Computed values

## an O vacancy in amorphous Ga-Zn oxide (Ga:Zn = 5:1), 174-atom sample no. 4
HISS + transition-state theory with r2SCAN prefactors results
remark: a learned potential made the glass; not checked against measurements; corrected for the glass's own relaxation
log10(D [cm²/s]) (q = +2, T = 100 °C): -27.2
log10(D [cm²/s]) (q = +2, T = 200 °C): -21.6
log10(D [cm²/s]) (q = +2, T = 300 °C): -18.0
log10(D [cm²/s]) (q = +2, T = 400 °C): -15.4